First-principles data

Crystal  Symmetry  Case  Theory  Result
BaPdAg₂(11-20)  R-3m  t_film = 4.6 Å  LDA  density of states N(E) averaged over approximately EF ± 0.2 eV 0.427 states/eV per atom
NaZrS₂  R-3m  -  r²SCAN+SOC  density of states N(E) averaged over approximately EF ± 0.2 eV 0.407 states/eV per atom; average Fermi velocity 5.032 10⁵ m/s
FeCo3  I4/mmm  (100) surface, 3.5 Å film  HSE  density of states N(E) averaged over approximately EF ± 0.2 eV 0.295 states/eV per atom; spin polarization near EF 18.92 %; largest local magnetic moment (spin contribution) 3.354 μB
WSi₂C₃(100)  Imm2  t_film = 9.1 Å  r²SCAN+SOC  density of states N(E) averaged over approximately EF ± 0.2 eV 0.268 states/eV per atom
Ti5Ru3  -  (110) film, about 9 Å thick  GGA-PBEsol  density of states N(E) averaged over approximately EF ± 0.2 eV 0.740 states/eV per atom
RuRh₂Pd(11-20)  R-3m  t_film = 8.0 Å  optB86b-vdW  density of states N(E) averaged over approximately EF ± 0.2 eV 1.384 states/eV per atom
RuNi₄Al₅  C2/m  -  TM  density of states N(E) averaged over approximately EF ± 0.2 eV 0.494 states/eV per atom
LaNiIn(10-10)  P-62m  t_film = 19.2 Å  HISS  density of states N(E) averaged over approximately EF ± 0.2 eV 0.638 states/eV per atom